DFT results

The (100) facet of AlGa₄P₅ [Imm2, No. 44] (7.8-Å-thick slab) was studied in PBE, where its electron affinity equals 4.10 eV. As measured, Cu2O (cuprite, Pn-3m) has an electron affinity of 3.1 eV (300 K, approximate). Within PBE, the (111) facet of cuprite Cu₂O (12.2-Å-thick slab) is found to have an electron affinity of 4.30 eV. Within PBE, the (11-20) facet of CuPt-ordered GaInSb₂ [R3m, No. 160] (8.9-Å-thick slab) is found to have an electron affinity of 3.86 eV. The (010) facet of Zn₄S₃Se [Cm, No. 8] (9.8-Å-thick slab) was studied in PBE, where its electron affinity equals 3.79 eV. Within PBE+D3(BJ), a sheet of Ge3H is found to have an electron affinity of 3.95 eV. Within PBEsol, the (111) facet of vacancy-ordered double perovskite HfCs₂Cl₆ (5.9-Å-thick slab) is found to have an electron affinity of 2.59 eV. Within LDA, a neutral Te-on-Se antisite in a sheet of GeSb2SeTe3 (28-atom cell) (remark: doubtful) is found to have an electron affinity of 4.30 eV. Within optB88-vdW, the (110) facet of Ca₃BN₃ [P4/mmm, No. 123] (5.1-Å-thick slab) is found to have an electron affinity of 1.69 eV. The (0001) facet of beta-Ge₃N₄ [P6₃/m, No. 176] (6.2-Å-thick slab) was studied in HSE06@PBE, where its electron affinity equals 4.77 eV. Measurements on Sb2Se3 (Pnma) find an electron affinity of 4.15 eV. A two-dimensional crystal of Sb₂Se₃ [Pnma, No. 62] (1-layer slab) was studied in LDA, where its electron affinity equals 4.56 eV. Within HSE06@PBE, the (10-10) surface of CsICl2 [R-3m] (3.6 Å film) is found to have an electron affinity of 3.34 eV. Within HSE06, the (11-20) facet of B₃BiAsSb [P3m1, No. 156] (7.3-Å-thick slab) is found to have an electron affinity of 4.13 eV. A sheet of PbZnTe2 [P63mc] (1 layer) was studied in PBE+D3(BJ) (remark: doubtful), where its electron affinity equals 3.99 eV. Within PBE+D3, a slab cut parallel to the (110) plane of InP (thickness: approx. 8 Å) is found to have an electron affinity of 3.98 eV. In experiments on ZnS (cubic, F-43m), the electron affinity is 3.9 eV (298 K). Within HSE06@PBE, the (11-20) facet of 4H-ZnS [P6₃mc, No. 186] (9.6-Å-thick slab) is found to have an electron affinity of 3.38 eV. The (11-20) facet of Cd₄SSeTe₂ [R3m, No. 160] (11.0-Å-thick slab) was studied in PBEsol, where its electron affinity equals 4.24 eV. A sheet of BiSb3Te6 [Pm] (2 layers) was studied in PBE+D3(BJ), where its electron affinity equals 4.30 eV. Within PBE+D3(BJ), the (100) surface of Cu2GaBS4 [I-4] (7.6 Å film) is found to have an electron affinity of 4.13 eV. The (11-20) facet of AlGaP₂ [P3m1, No. 156] (11.7-Å-thick slab) was studied in LDA, where its electron affinity equals 4.28 eV. Within r2SCAN, the (110) facet of thortveitite-type In₂Ge₂O₇ (5.2-Å-thick slab) is found to have an electron affinity of 5.40 eV. Within r2SCAN, the (010) facet of Sn₂Ge₂C [Cm, No. 8] (7.9-Å-thick slab) is found to have an electron affinity of 4.26 eV. The (110) facet of zinc-blende SnGe (8.8-Å-thick slab passivated with hydrogen) was studied in PBE, where its electron affinity equals 3.97 eV. The (11-20) facet of GaInNAs [P3m1, No. 156] (3.8-Å-thick slab) was studied in LDA, where its electron affinity equals 3.77 eV. Within HSE06@PBE, the (0001) facet of ilmenite-type SnMgO₃ (18.8-Å-thick slab) is found to have an electron affinity of 2.91 eV. A sheet of Sb4SSe2Te3 was studied in r2SCAN (remark: doubtful), where its electron affinity equals 4.51 eV. A two-dimensional crystal of Ga₂In₄Se₅S [Cm, No. 8] (1-layer slab) was studied in PBE+D3(BJ) (remark: doubtful), where its electron affinity equals 4.32 eV. A two-dimensional crystal of MoSSe was studied in r2SCAN, where its electron affinity equals 4.17 eV. The (11-20) surface of In2AlSbAs2 [P3m1] (6.6 Å film) was studied in PBE+D3(BJ), where its electron affinity equals 4.49 eV. A two-dimensional crystal of Bi₃SbSeTe₅ [Cm, No. 8] (1-layer slab) was studied in HSE06 (remark: doubtful), where its electron affinity equals 4.21 eV. In experiments on PbS (Fm-3m), the electron affinity is 4.6 eV (300 K). Within r2SCAN+rVV10, the (110) surface of galena (PbS) [Fm-3m] (14.6 Å film) is found to have an electron affinity of 4.12 eV. The (110) facet of Na₂BrF [P4/mmm, No. 123] (11.2-Å-thick slab) was studied in HSE06@PBE, where its electron affinity equals 1.83 eV. A sheet of Hf2TiSe6 [C2/m] (1 layer) was studied in r2SCAN+rVV10, where its electron affinity equals 5.35 eV.